Calculated properties

DFT (PBE) run on K2TaNbO6 in P-31c finished: E_form = -2.60 eV atom⁻¹
MACE-MPA-0 (machine-learned potential) run on W3Mo in Pm-3n finished: E_form = 0.16 eV atom⁻¹
SCAN run on Cr2OSBr2 in Pmm2, orthorhombic (remark: doubtful: it includes the strain energy of another functional's geometry) finished: E_form = -1.39 eV atom⁻¹
DFT (PBEsol) run on MnFe3 in P-6m2, hexagonal finished: E_form = -0.03 eV atom⁻¹